DFT results

When the Σ31 (651)[-111] symmetric tilt grain boundary in diamond-cubic Si is calculated with r2SCAN (remark: not checked against measurements; may depend on the cell's size), the grain boundary energy per unit area is 0.594 J/m² and the excess volume per unit area is 0.02 Å. When an O atom (bonded to H and C, and to Hf of the surface; donating an H bond to F) of intact adsorbed iPrOH on monoclinic HfO2 (-111) surface after fluorination (18.3 × 10¹⁴ F atoms/cm²) (coverage 0.76 per nm²) is calculated with r2SCAN on r2SCAN+rVV10 geometries (remark: the surface is metastable, as it has a lower form; a bond of the surface opens), the ground-state QTAIM charge of O is -1.25 e, the atoms-in-molecules (AIM) charge on O with the core vacancy present and its charge counted is -0.77 e and the screening electrons gained by the adsorbate with the core hole (Bader count, which overstates charge transfer) is 0.18. We ran r2SCAN + Boltzmann transport with a constant mean free path on Pt5TlSi in P4/mmm (r2SCAN structure) (remark: this method missed its lab check) and found that its effective carrier density derived from the magnitude of the averaged Hall coefficient at 295 K is 1.23 ×10²² cm⁻³ and its Hall mobility per nm of mean free path at 295 K is 3.58 cm2/V·s. We ran B2GP-PLYP-D3(BJ)//ωB97X-D3(BJ) on gas-phase negative ion formation via e⁻ + FeH2(CO) → FeH(CO) + H⁻ (remark: not checked against measurements; a ground state's spin is unsure; spin-contaminated) and found that its 0 K thermochemical threshold energy is 0.93 eV. We ran r2SCAN on F_O in amorphous In-Ga-Zn-O (In:Ga:Zn = 1:3:6) (at an O site originally bonded to Ga at 1.84 Å, Zn at 1.99 Å, Zn at 2.01 Å, Zn at 2.07 Å) (remark: a learned potential made the glass; not checked against measurements; one site in one model) and found that its energy change on filling the oxygen vacancy from ½F2 (charge 0 before and +1 after, Fermi level at the conduction band edge, negative if favourable) is -4.89 eV and its energy change on filling the oxygen vacancy from ½F2 (charge +2 before and +1 after, Fermi level at the conduction band edge, negative if favourable) is -4.60 eV. When the gas-phase reaction GaBr3(AsH3) → GaBr3 + AsH3 is calculated with a collision-limit estimate on r2SCAN-D4//PBE0-D3(BJ) (remark: not checked against measurements), the log10 of the upper-bound first-order rate constant (s⁻¹) in the high-pressure limit at 200 °C is 12.0 and the log10 of the upper-bound first-order rate constant (s⁻¹) in the high-pressure limit at 300 °C is 12.9. We ran r2SCAN on an O atom (bonded to 3 In; to 4 In without the defect; 1.56 Å from the defect) at interstitial H (charge +1; as a hydroxyl; nearest metals Ga at 2.5 Å, In at 2.6 Å, In at 2.6 Å, Zn at 2.8 Å and In at 2.9 Å) in In-Ga-Zn oxide (amorphous, 2:1:1 metal atomic ratio) (remark: such values missed their lab check; a learned potential made the glass) and found that its ¹⁷O quadrupole coupling C_Q (eQV_zz/h) is 2.97 MHz and its EFG asymmetry parameter η is 0.73. When W_3/α-Al2O3(0001) (fluorinated surface, 15.3 bridging F nm⁻²) (unreacted with the surface) is calculated with r2SCAN+rVV10 (remark: this method missed its lab check; the flat form isn't level), the energy of the heaped or upright form less the flat-lying form is 0.00 eV.